RbKLa2Te4 (C2/m), (010) surface, 4.7 Å film; DFT (PBE); ⟨dNN⟩ 3.205 Å; height difference between the highest and lowest nuclei in the film 2.877 Å; minimum nearest-neighbour distance 3.068 Å
Li2PdGa (F-43m), (110) surface, 6.4 Å film; DFT (PBEsol); ⟨dNN⟩ 2.513 Å; height difference between the highest and lowest nuclei in the film 4.756 Å; minimum nearest-neighbour distance 2.409 Å
(11-20) O2-lithium cobalt oxide surface (P6₃mc, No. 186), 4.2 Å thick film; DFT (PBEsol); ⟨dNN⟩ 1.826 Å; height difference between the highest and lowest nuclei in the film 2.700 Å; minimum nearest-neighbour distance 1.765 Å
(010) ordered Sn₀.₅Ge₀.₅Te surface (Cm, No. 8), 8.6 Å thick film; DFT (PBEsol); ⟨dNN⟩ 2.821 Å; height difference between the highest and lowest nuclei in the film 6.650 Å; minimum nearest-neighbour distance 2.765 Å
(11-20) Ni2In-type MnNiGe surface, 4.1 Å thick film; DFT (PBE); ⟨dNN⟩ 2.517 Å; height difference between the highest and lowest nuclei in the film 2.475 Å; minimum nearest-neighbour distance 2.507 Å
(001) C49-titanium disilicide surface, 5.3 Å thick film; DFT (PBEsol); ⟨dNN⟩ 2.475 Å; height difference between the highest and lowest nuclei in the film 3.744 Å; minimum nearest-neighbour distance 2.372 Å
MgCd3Te4 (R3m), (11-20) surface, 4.6 Å film; DFT (PBEsol); ⟨dNN⟩ 2.732 Å; height difference between the highest and lowest nuclei in the film 2.813 Å; minimum nearest-neighbour distance 2.719 Å
(010) TiGeO₄ surface (Cmmm, No. 65), 13.0 Å thick film; DFT (r2SCAN); ⟨dNN⟩ 1.864 Å; height difference between the highest and lowest nuclei in the film 12.33 Å; minimum nearest-neighbour distance 1.796 Å